Calculated properties

At the HSE06+BSE level, SrHOI (P63mc) shows a refractive index n at 589 nm with electron-hole interaction of 2.007.
At the hybrid DFT (HSE06) level, VMo3Cu4Al4 (I4mm) (16 GPa) shows a volume per atom of 12.8 Å³/atom.
According to DFT (r2SCAN), ScGaAlN3 (I4mm) (at 16 GPa) has a change in cell volume of -5.953 %.
According to PET-MAD-S 1.6 (machine-learned potential), SrAu2Si2 (I4/mmm) has a ΔEf of -0.52 eV per atom.
According to DFT (r2SCAN), BaAu2Ga (R-3m) has a theoretical density of 9.714 g/cm3, a ⟨dNN⟩ of 2.886 angstrom, a unit-cell parameter a of 4.544 angstrom, a c-axis length of 17.23 angstrom and a mean Au-site bond distance (CN = 6) of 2.792 angstrom.
At the HSE06+D3(BJ) level, Y2InSbTe6 (Cm) (on the lattice of Bi2InSbTe6) shows a calculated energy band gap of 0.75 eV.
At the DFT-PBEsol level, Nb6Mo (C2/m) shows a ΘD (elastic) of 254.2 K.
At the optPBE-vdW level, SrLuCo4Ge4 (Cmmm) shows a ΔEf of -0.46 eV per atom.